We ran r2SCAN on MgZn3O4 (Cm) and found that its average vibrational frequency of the magnesium atoms is 359 cm^-1, its average vibrational frequency of the zinc atoms is 185 cm^-1 and its average vibrational frequency of the oxygen atoms is 451 cm^-1.
We ran r2SCAN on BaNd2CoS5 (I4/mcm) and found that its average vibrational frequency of the barium atoms is 74 cm^-1, its average vibrational frequency of the neodymium atoms is 108 cm^-1, its average vibrational frequency of the cobalt atoms is 186 cm^-1 and its average vibrational frequency of the sulfur atoms is 214 cm^-1.